Compound & Space group & Theory & Remark & Formation energy [eV per atom] \\
\hline
cubic HfMnRuRh & F$\bar{4}$3m & RPA@PBEsol & doubtful: it includes the strain energy of another functional's geometry & -0.6 \\
monoclinic AuCdGaTe$_3$ & Cm & DFT (LDA) & doubtful: it includes the strain energy of another functional's geometry & -0.2 \\
tetragonal Ti$_5$AgAl$_4$ & P4/mmm & DFT (r2SCAN) & - & -0.4 \\
Hf2TaAlC4 & Pmmm & hybrid DFT (HSE06) & doubtful: it includes the strain energy of another functional's geometry & -0.6 \\
monoclinic ordered BeSiP$_{1.5}$As$_{0.5}$ & C2 & DFT-PBEsol & - & -0.3 \\
Cu3TaS4 & P-43m & DFT-PBEsol & - & -0.5 \\
NaFePb2O6 & R3 & DFT (r2SCAN) & - & -1.3 \\
tetragonal Fr$_5$CuO$_2$Se & P4/mmm & r2SCAN+D3(BJ)-ATM & - & -1.1 \\
orthorhombic ordered Mg$_{0.25}$Cd$_{0.5}$Hg$_{0.25}$Se & Pmm2 & DFT (r2SCAN) & - & -0.8 \\
trigonal CsLaS$_2$O$_8$ & P$\bar{3}$m1 & hybrid DFT (HSE06) & - & -2.3 \\
cubic Cu$_3$VS$_4$ & P$\bar{4}$3m & TM & - & -0.4 \\
monoclinic ordered K$_{1.5}$Rb$_{0.5}$SnAs$_2$ & Cm & MACE-MPA-0 (machine-learned potential) & - & -0.4 \\